AuIn2 (Fm-3m), (111) surface, 3.9 Å film by GGA-PBE -> D(E) averaged from about 0.2 eV below to about 0.2 eV above EF 0.497 states/eV per atom
TiMoN2 (P-3m1), (10-10) surface, 7.4 Å film by GGA-PBE -> ⟨dNN⟩ 2.081 Å, distance between the top and bottom atomic planes of the slab 6.187 Å, minimum distance between any two atoms 1.991 Å
As2CdPb2 (Cmc21, orthorhombic) by GGA-PBE -> a 4.442 Å, b 16.52 Å, lattice parameter c 7.789 Å, density ρ 7.863 g/cm^3, ⟨dNN⟩ 2.853 Å, minimum distance between any two atoms 2.752 Å
Cu2Al3 (P-3m1), (10-10) surface, 3.6 Å film by GGA-PBEsol -> D(E) averaged from about 0.2 eV below to about 0.2 eV above EF 0.551 states/eV per atom
β-trilithium antimonide(110), 6.9 Å film by GGA-PBEsol -> ⟨dNN⟩ 2.692 Å, distance between the top and bottom atomic planes of the slab 4.713 Å, minimum distance between any two atoms 2.632 Å
rock salt sodium fluoride(001) (Fm-3m, cubic), 11.4 Å film by HSE06@PBE -> IP 8.6 eV
beta-indium(II) selenide (P63/mmc, hexagonal), atomically thin sheet, 1 layer by PBEsol+D3 -> hole eff. mass (directional harmonic avg.) 4.499 m0
Pt5NiGe3Si (Amm2), Sn substituting for Ge (7-fold site), 1 in 9 by GGA-PBE (remark: doubtful: it includes the strain energy of another functional's geometry) -> ΔE_sub 0.6 eV
As2CaPd2(100) (I4/mmm, tetragonal), 8.6 Å film by PET-MAD-S 1.6 (machine-learned potential) -> surface energy per unit area 0.8 J m⁻²
CoFeNbSi(110) (F-43m, cubic), 4.1 Å film by DFT-LDA -> net magnetic moment μ 0.0 μB/atom
Li2Mg(100) (Cmcm, orthorhombic), 4.9 Å film by GGA-PBE -> surface energy per unit area 0.5 J m⁻²
cubic lanthanum dihydride(110), 9.9 Å film by DFT-LDA -> D(E) averaged from about 0.2 eV below to about 0.2 eV above EF 0.330 states/eV per atom